Calculated properties

LAK on r²SCAN geometries predicts that a Ga atom (bonded to 4 O; 3.39 Å from the defect) at an O vacancy holding two H (charge 0; as two H on metals; the missing O was bonded to 3 In and 1 Zn; nearest metals In at 1.8 Å, Zn at 2.0 Å, In at 2.2 Å, In at 2.6 Å and Ga at 3.5 Å) in InGaZnO4 in the amorphous state (remark: such values missed their lab check; a learned potential made the glass; includes a lasting rearrangement of the glass) has a ⁷¹Ga NMR quadrupolar coupling parameter C_Q of 15.9 MHz.

HSE06 (partly with r²SCAN force constants) + T-matrix and Boltzmann transport gives a substitutional indium dopant (In_Si) in Si (BTE-RTA, T = 300 K, q = -1, n_def = 1e20 cm⁻³, carrier-phonon scattering not included) (remark: the same calculation in r2SCAN missed its lab check on dopants that give free carriers) a frequency below which phonons carry 50% of the heat of 1.5 THz and a phonon mean free path at 50% cumulative thermal conductivity of 760 nm.